{"formula": "gaseous SnMe3(vinyl)", "case": "name: trimethyl(vinyl)tin", "xc": "binary-encounter-Bethe (BEB) theory on G0W0 levels//ωB97X-D3(BJ)", "remark": "this method missed its lab check", "maximum total ionisation cross section by electron impact [Å²]": 19.5}
{"formula": "gaseous AlBr", "case": "name: aluminium monobromide", "xc": "binary-encounter-Bethe (BEB) theory on G0W0 levels//ωB97X-D3(BJ)", "remark": "this method missed its lab check", "maximum total ionisation cross section by electron impact [Å²]": 8.30}
{"formula": "gaseous SnHEt3", "case": "name: triethylhydridotin", "xc": "binary-encounter-Bethe (BEB) theory on G0W0 levels//ωB97X-D3(BJ)", "remark": "this method missed its lab check", "maximum total ionisation cross section by electron impact [Å²]": 23.4}
{"formula": "gaseous AlCl2(NHtBu)", "case": "name: (tert-butylamido)dichloroaluminium", "xc": "binary-encounter-Bethe (BEB) theory on G0W0 levels//ωB97X-D3(BJ)", "remark": "this method missed its lab check", "maximum total ionisation cross section by electron impact [Å²]": 23.2}
{"formula": "gaseous AlMe3(SMe2)", "case": "name: (dimethyl sulfide)trimethylaluminium", "xc": "binary-encounter-Bethe (BEB) theory on Hartree-Fock orbitals with an ωB97M-V threshold", "remark": "this method missed its lab check", "maximum total ionisation cross section by electron impact [Å²]": 21.9}
{"formula": "gaseous SnMe2(iPr)", "case": "name: isopropyldimethyltin", "xc": "binary-encounter-Bethe (BEB) theory on Hartree-Fock orbitals with an ωB97M-V threshold", "remark": "this method missed its lab check", "maximum total ionisation cross section by electron impact [Å²]": 18.5}